We ran r2SCAN+D3(BJ) on a 2D sheet of CdCl2-type nickel dioxide (4 layers thick) and found that its calculated lowest direct bandgap is 1.685 eV.
We ran HSE06 on a (11-20) slab of thallium hexafluorogermanate (Tl2GeF6) (P-3m1, no. 164) (11.6 Å thin film) and found that its calculated lowest direct bandgap is 5.972 eV.
We ran r2SCAN+rVV10 on Cd1 Cl6 Ir1 Rb1 (P312, no. 149) and found that its calculated lowest direct bandgap is 2.659 eV.
When LiYF4 (I41/a) is calculated with PBEsol, the calculated lowest direct bandgap is 8.035 eV. Measurements on it find a band gap of 10.48 eV.